According to r2SCAN, YbCuSb2 (P4/nmm) has an electronic density of states at the Fermi level N(E_F) of 0.60 per eV per atom.

According to r2SCAN+rVV10, C36H34N2NiO6 (P-1) has a hole eff. mass (4° from a) of 5.3 m₀ and a hole effective mass at 18° from the normal to the ab plane of 24 m₀.

At the r2SCAN level, Ti2IrPdGa2 (P-6m2) shows a size of the Pd NMR quadrupolar coupling C_Q of 160 MHz and a position of the highest-frequency peak in the palladium NQR spectrum of 48.1 MHz.

According to HSE06, Ti2Rh5As (Pbam) has a calculated E_g of 0.0 eV.

According to r2SCAN+rVV10, CsPbI2Br (I4/mcm) has an n-type DOS effective mass of 0.79 m₀, a CB effective density of states at 300 K of 1.8e+19 cm⁻³, an energy distance from the lowest conduction band to the next of 0.00 eV, an effective mass of a hole (m*_h) of 0.21 m₀, an effective hole mass for density of states calculations of 0.20 m₀ and a valence-band effective DOS at 300 K of 2.2e+18 cm⁻³.

At the r2SCAN+rVV10 level, CaLa2S4 (Pnma) shows a shortest La–S distance of 2.83 Å and a shortest Ca–S distance of 2.91 Å.

At the r2SCAN+rVV10 level, Rb3CaPb2Cl9 (P-3m1) shows a V/N of 34 Å^3/atom.

According to r2SCAN, InNbF6 (R-3) has an EFG V_zz (In) of -2.57 ×10²¹ V/m², an EFG asymmetry parameter η at the In site of 0.00, a size of the In NMR quadrupolar coupling C_Q of 48.0 MHz, a position of the highest-frequency peak in the indium NQR spectrum of 8.00 MHz, an EFG V_zz (Nb) of -1.57 ×10²¹ V/m² and an EFG asymmetry parameter η at the Nb site of 0.00.